Computed values

1. ordered Mg0.75Zn0.25O in P4/mmm: rigid-ion Morse (force field) lowest optical phonon at the zone centre (negative if imaginary) 145.6 cm⁻¹
2. Cr2MoTi in Fm-3m: PET-OMat-S (machine-learned potential) bulk modulus 201 GPa
3. I3PbTl in Cmcm: LDA hole mass (harmonic mean over directions) 0.763 m_e
4. Ti2Pt2SSe7 in P3m1: PBE+D3(BJ) energy of formation -0.8 eV per atom
5. O8V3W in Pmmm: PET-OMat-S (machine-learned potential) (remark: doubtful: it relaxed to a cell whose proportions differ from the given one's by over 8%) bulk modulus 201 GPa
6. CdO2Sn in Cm, fixed SnGeO2 cell: HSE06 calculated band gap 1.0 eV
7. CrSi2-type HfSn2, -1.2% (0001) biaxial strain: PET-OMat-S (machine-learned potential) volume 22 Å³ per atom
8. NbSSe3W in P3m1: r2SCAN+rVV10 density of states within about 0.2 eV of the Fermi level 0.433 states/eV per atom
9. CrMn2 in Fmmm: MEAM (force field) volume 12 Å³ per atom
10. As2PbSi in P3m1: PBEsol density of states within about 0.2 eV of the Fermi level 0.286 states/eV per atom, mean Fermi velocity 6.766 10⁵ m/s
11. Ge4Pd2PtRu in Pm: optB88-vdW volume 17 Å³ per atom
12. ordered Mg0.5Cd0.25Zn0.25Se in Pm, uniaxially strained by +2% along [100], zero transverse strain: PBE calculated smallest direct gap 1.381 eV
13. C5Si7 in P3m1: MACE-MPA-0 (machine-learned potential) energy of formation 0.1 eV per atom
14. ScPb2BiO6 in Fm-3m: PBEsol (remark: doubtful: it includes the strain energy of another functional's geometry) energy of formation -1.6 eV per atom
15. C14 Laves phase Fe2Ti: PBE density 6.877 g/cm³, mean distance to the nearest neighbour 2.505 Å, lattice constant a 4.783 Å, lattice constant c 7.777 Å, mean distance from the Fe site to its 6 nearest neighbours 2.394 Å [expt.: a = 4.77, c = 7.79 Å (MgZn2 type (C14))]
16. FeMn2Sn in Fm-3m: PBE density 8.137 g/cm³, mean distance to the nearest neighbour 2.661 Å, lattice constant a 6.146 Å, mean distance from the Fe site to its 8 nearest neighbours 2.661 Å